DFT results

BLYP run on beta-tin-type InSb (space group I-4m2), -1% biaxial strain in the (001) plane finished: electronic density of states near the Fermi level (within about 0.4 eV) = 0.396 states/eV per atom